Computed values

## α-cristobalite SiO2(101) with 4.9 single silanols per nm², reaction O-H* + BF3 → O-BF2* + HF (first ligand exchange), 1.63 nm² cell
transition-state theory on rev-vdW-DF2//r2SCAN+rVV10 results
remark: r2SCAN+rVV10 missed its lab check on barriers
common logarithm of the rate coefficient in s⁻¹ for reaction from the adsorbed state at T = 300 °C: 7.3
common logarithm of the rate coefficient in s⁻¹ for reaction from the adsorbed state at T = 400 °C: 7.9